Computed values

At the r²SCAN level, Si: silicon with 1 B and 1 Sb added, and 4 Si removed, structure 533a60 shows an energy from the start of -2.15 eV.